Simulation summary

[r2SCAN+rVV10] monoclinic ScYTe3 (10-2) (space group P21/m), outermost layer Te, subsurface YTe, Sc and Te, from the bulk band edges: ionization potential = 5.84 eV
[r²SCAN] tetragonal ZrHfO4 (102) (space group P-4m2), outermost layer a half layer of O, subsurface a half layer of O and Zr, from the bulk band edges: ionization potential = 8.26 eV
[HSE06] orthorhombic Rb2S5 (011) (space group P212121), outermost layer a half layer of S, subsurface Rb2S2, from the bulk band edges: ionization potential = 4.93 eV
[HSE06] chalcopyrite AlCuTe2 (101), outermost layer Cu, subsurface Te, from the bulk band edges: ionization potential = 5.33 eV
[r²SCAN] half-Heusler PdScSb (100) (space group F-43m), outermost layer Pd, subsurface ScSb, from the bulk band edges: ionization potential = 3.72 eV
[HSE06] alpha-AgF2 (001), outermost layer F, subsurface Ag, from the bulk band edges: ionization potential = 8.63 eV
[r²SCAN] NaBC4O8 (space group Cmcm), (101) surface, ending in 2 O over 2 O and 2 C, from the bulk band edges: ionization potential = 8.13 eV
[HSE06] orthorhombic TaMg2N3 (110) (space group Cmc21), outermost layer N, subsurface MgTaN, from the bulk band edges: ionization potential = 4.88 eV
[r2SCAN+rVV10] C2H6CdO6 (space group P21/c), (100) surface, ending in H over O and H, from the bulk band edges: ionization potential = 6.66 eV
[r2SCAN+rVV10] monoclinic InTeS (110) (space group P21/c), outermost layer Te, subsurface 2 S, from the bulk band edges: ionization potential = 5.06 eV
[HSE06] trigonal GaInAg2O4 (11-20) (space group P-3m1), outermost layer GaInAg2O4, subsurface GaInAg2O4, from the bulk band edges: ionization potential = 5.82 eV
[HSE06] AgHgPS4 (space group Pc), (010) surface, ending in S over HgS, from the bulk band edges: ionization potential = 6.52 eV